DFT results

PdAgAu [I4mm]; r²SCAN; Pd–Ag nearest-neighbor distance 2.82 Å; Pd–Au nearest-neighbor distance 2.83 Å